Compound, Symmetry, Theory, Bulk modulus [GPa]
La3MoSi6O18, P3, r2SCAN meta-GGA, 73
K₃Pt₄In₄, I4̄3m, r2SCAN meta-GGA, 68
Mg₂VO₄, I4₁/amd, r2SCAN+U, 169
Ac₃Au₁₁, Immm, r2SCAN+rVV10, 105
YBiFe6(BO3)8, P2, r2SCAN+U, 180
Th₂Co₂Tl, P4/mbm, r2SCAN meta-GGA, 105
MoCrB2, I41md, r2SCAN meta-GGA, 264
Li₃CoMn₂O₆, C2, r2SCAN+U, 127
Fe₅B₆, Cmmm, r2SCAN meta-GGA, 237
YNbN₂, Pnma, r2SCAN meta-GGA, 223
ordered CaTe₀.₇₅S₀.₂₅, P4̄3m, r2SCAN+rVV10, 31
ordered Mg₀.₂₅Cd₀.₂₅Zn₀.₅S, Pc, r2SCAN+rVV10, 71
V3B2, P4/mbm, DFT-LDA, 289
ordered Sr₀.₅Ca₀.₅CO₃, Pmc2₁, r2SCAN meta-GGA, 77
Sc₃Cu, Pnma, r2SCAN+rVV10, 65
Cd₈Zn₂₃FeTe₃₂, P4̄2m, r2SCAN+rVV10, 49